Within HSE06+D3, orthorhombic AsCuTe2 in Pnma is found to have a total magnetic moment per atom of 0.00 μB per atom. Within r2SCAN+rVV10, rhombohedral CsH2I2Rb3Se2 in R-3m is found to have a total magnetic moment per atom of 0.00 μB per atom. Within r²SCAN, tetragonal AgS2Sc in I4_1/amd is found to have a total magnetic moment per atom of 0.00 μB per atom. Within r2SCAN+rVV10, SbNOF6 in P1 is found to have a total magnetic moment per atom of 0.00 μB per atom. Within r²SCAN, tetragonal As4BCuSi2 in I-42m is found to have a total magnetic moment per atom of 0.00 μB per atom. triclinic KNa2P9 in P1 was studied in HSE06, where its total magnetic moment per atom equals 0.00 μB per atom. Within r2SCAN+rVV10, triclinic AsCuLiP3 in P-1 is found to have a total magnetic moment per atom of 0.00 μB per atom. Within r2SCAN+rVV10, cation-ordered rock-salt Li3NbO4 is found to have a total magnetic moment per atom of 0.00 μB per atom. nevskite (BiSe) was studied in rev-vdW-DF2, where its total magnetic moment per atom equals 0.00 μB per atom. tetragonal CrNbO4 in P-42_1m was studied in r2SCAN+U, where its total magnetic moment per atom equals 0.00 μB per atom. Within r²SCAN, monoclinic InS in C2/c is found to have a total magnetic moment per atom of 0.00 μB per atom. Within HSE06, CuAs2 in Pca21 is found to have a total magnetic moment per atom of 0.00 μB per atom. Y4SiSe3 in R-3m was studied in PBEsol, where its total magnetic moment per atom equals 0.00 μB per atom. triclinic Ca3CoHf5O28SnTi5Y in P1 was studied in r2SCAN+rVV10, where its total magnetic moment per atom equals 0.00 μB per atom. hexagonal B6Ti2Zr in P6/mmm was studied in r²SCAN, where its total magnetic moment per atom equals 0.00 μB per atom. orthorhombic CaCoO3 in Pnma was studied in r²SCAN, where its total magnetic moment per atom equals 0.20 μB per atom.